First-principles data

r2SCAN meta-GGA predicts that trigonal Sc₂Cu₆Zn [P3̄m1] has a ρλ product along the least favorable axis of 13.0 ×10⁻¹⁶ Ω m².
r2SCAN meta-GGA gives monoclinic MgTa₂(P₂O₇)₃ [P2₁/c] a heat of formation of -2.62 eV atom⁻¹.
r2SCAN meta-GGA gives tetragonal LaYCo₄B₄ [P4/mmm] a Co–B nearest-neighbor distance of 1.97 Å, an Y–B nearest-neighbor distance of 2.91 Å and a La–B nearest-neighbor distance of 3.06 Å.
r2SCAN meta-GGA gives triclinic BaCuP₂O₇ [P1̄] an elastic tensor component C45 of 4.2 GPa, an elastic tensor component C46 of 0.2 GPa and an elastic tensor component C56 of -4.8 GPa.
r2SCAN meta-GGA predicts that monoclinic Ca₂GaSnN [P2₁/m] has a K_0 of 53 GPa.
r2SCAN+rVV10 shifted to the HSE06 gap predicts that trigonal RhSCl [P3m1] has a refractive index extrapolated to infinite wavelength of 2.89, an electronic part of the relative permittivity (ε_el) of 8.35, a real part of the complex refractive index at 589 nm of 3.26, an optical anisotropy Δn in the long-wavelength limit of 0.545, a Δn at 589 nm of 0.705 and an absorption threshold for vertical transitions at α = 1 μm⁻¹ of 2.71 eV.
r2SCAN meta-GGA predicts that hexagonal SrZr₆O₂F₂₂ [P6₃mc] has an electron density-of-states effective mass of 24 m0, a conduction-band effective DOS at room temperature of 2.9e+21 per cm³, an energy of the next conduction band above the lowest one of 0.00 eV, a m_dh* of 23 m0, a N_v at room temperature of 2.8e+21 per cm³ and an energy separation ΔE to the next valence band of 0.00 eV.
r2SCAN meta-GGA gives Mg8Pt2Zn [Immm] an interband ε_2 at 3 eV of 9.0 and an interband ε_2 at 5 eV of 2.6.
r2SCAN meta-GGA predicts that orthorhombic AgCuSe [Pnma] has a Bader partial charge averaged over Ag sites of 0.27 e, a Bader partial charge averaged over Cu sites of 0.34 e and a Bader partial charge averaged over Se sites of -0.61 e.
r2SCAN meta-GGA predicts that monoclinic ScZr₂Ni₂ [C2/m] has a K_0 of 110 GPa.
r2SCAN meta-GGA predicts that monoclinic Ba₂AlSn₃ [Cm] has a DOS(E_F) (with SOC) of 0.44 per eV per atom.
r2SCAN + spin-orbit coupling gives triclinic CsMnGe₂Br₈ [P1̄] a magneto-crystalline anisotropy energy density K_MCA of 0.15 MJ/m³, an E_MCA of 0.37 meV per magnetic atom and a spin magnetization of 0.12 T.